Calculated properties

At the r2SCAN+rVV10 level, Ca-doped wurtzite ZnO with Ca on 25% of cation sites ((0001) growth plane, +1% biaxial strain, disorder represented by a single quasi-random Zn36Ca12O48 supercell) shows a ⟨u⟩ of 0.4016.